DFT results

## delafossite CuScO2 (space group R-3m), +1.5% biaxial strain in the (0001) plane
AM05 results
remark: doubtful
hole effective mass (harmonic mean over directions): 0.979 m_0

## TaSrSbO6 (space group P312)
LMBJ results
remark: doubtful
hole effective mass (harmonic mean over directions): 4.687 m_0